DFT results

Within DFT-r2SCAN, CGT (CrGeTe3) (R-3) is found to have a formation energy from the elements of -0.31 eV atom⁻¹.

Within DFT-r2SCAN, ScTaO4 (I41md) is found to have a rigidity modulus of 100 GPa and a Young's modulus E of 259 GPa.

Bi2GeO5 (Cmc21) was studied in DFT-r2SCAN (remark: no self-trapped carrier was found), where its self-trapping energy EST for electrons equals 0.00 eV and its self-trapping energy of a metal- or metalloid-centered electron polaron equals 0.00 eV.

Within DFT-r2SCAN, Sc4GeSe3 (P2/c) (remark: 100% if the elements aren't told apart) is found to have a proportion of the equilibrium particle surface occupied by the dominant facet type of 66 %.